DFT results

| compound | space group | case | theory | result | measured |
|---|---|---|---|---|---|
| hexagonal Be₂Ta | #194 | - | r2SCAN | V/N 11.5 Å^3/atom | - |
| monoclinic VNbCrO₆ | #5 | - | r2SCAN+rVV10 | largest atomic magnetic moment 2.25 Bohr magnetons; magnetization 0.00 T; E(lowest non-FM order) − E(FM) -3 meV per magnetic atom | - |
| cubic Co₂TiSc₃ | #227 | - | r2SCAN | crystallographic density Dx 4.87 g cm⁻³; energy above the convex hull of competing phases 53 meV atom⁻¹; crystal binding energy relative to isolated atoms 4.57 eV per atom; N(EF) 0.79 per eV per atom | - |
| orthorhombic SnHg₂Se₄ | #31 | - | HSE06 | calculated smallest direct gap 1.08 eV | - |
| tetragonal Ni₂KTe₂ | #139 | no spin | r2SCAN+rVV10 | E_f -0.44 eV per atom | - |
| cubic Mn₃NaO₄ | #221 | - | PBE+U | largest atomic magnetic moment 4.16 Bohr magnetons; magnetization 0.61 T; modulus of the electron spin polarization P(EF) 33 %; E(lowest non-FM order) − E(FM) -30 meV per magnetic atom | - |
| cuprite-type Au₂O | - | - | r2SCAN | V/N 17.6 Å^3/atom | - |
| monoclinic ZnErF₅ | #11 | - | r2SCAN | crystallographic density Dx 6.07 g cm⁻³; energy above the convex hull of competing phases 65 meV atom⁻¹ | - |
| Y3Bi4O8Br5 | P4mm | - | r2SCAN+D4 | net magnetic moment μ 0.00 μ_B/atom | - |
| CeRe4B4 | P42/nmc | - | r2SCAN | crystallographic density Dx 14.00 g cm⁻³; crystal binding energy relative to isolated atoms 6.80 eV per atom; N(EF) 0.715 per eV per atom | - |
| monoclinic Sn₂InCl₅ | #14 | - | HSEsol | calculated smallest direct gap 3.28 eV; calculated band gap with SOC 3.24 eV; crystallographic density Dx 3.98 g cm⁻³; energy above the convex hull of competing phases 30 meV atom⁻¹ | - |
| tetragonal Ba₂RbBr₅ | #140 | - | PBE | crystallographic density Dx 4.10 g cm⁻³; energy above the convex hull of competing phases 34 meV atom⁻¹; crystal binding energy relative to isolated atoms 3.54 eV per atom | - |
| cubic ZnAu₂Lu | #225 | - | r2SCAN | B0 111 GPa | - |
| K | Im-3m | (110) surface | r2SCAN+rVV10 | work function 2.43 eV | work function = 2.39 eV (single crystal, (110) face) |
| tetragonal GdTlCs₂Te₄ | #121 | - | r2SCAN+rVV10 | crystallographic density Dx 5.90 g cm⁻³; energy above the convex hull of competing phases 100 meV atom⁻¹; crystal binding energy relative to isolated atoms 3.35 eV per atom | - |
| KZnSb | P-6m2 | - | r2SCAN | net magnetic moment μ 0.00 μ_B/atom | - |